crystal; space group; system; theory; remark; surface energy [J/m²]
BaLaNO; Pca21; (010) surface, 8.6 Å film; vdW-DF-cx; doubtful: it includes the strain energy of another functional's geometry; 0.68
Nb3PdS6(11-20) surface; R-3; 8.7 Å film; DFT (PBEsol); -; 0.51
AuKS3(001) surface; C2/c; 13.8 Å film; AM05; doubtful: it includes the strain energy of another functional's geometry; 0.08
YTi2Ru3; P4/mmm; (110) surface, 4.4 Å film; DFT (PBEsol); -; 2.08